{"formula": "cubic LaAlO3", "sg": "Pm-3m", "xc": "PBE", "computed minimum vertical band gap [eV]": 3.673, "measured": "LaAlO3 (perovskite, R-3c): band gap = 5.6 eV"}
{"formula": "Zr₂GeO₃", "sg": "P6̄m2", "xc": "PBEsol", "volume [A^3/atom]": 13.2}
{"formula": "Sn₃SiO₈", "sg": "R3̄", "case": "+1.6% biaxial strain in the (0001) plane", "xc": "HSE06@PBE", "computed minimum vertical band gap [eV]": 2.769}
{"formula": "Cs₂TiWBr₆", "sg": "P3̄m1", "xc": "PET-MAD-S 1.6 (machine-learned potential)", "compression modulus [GPa]": 20}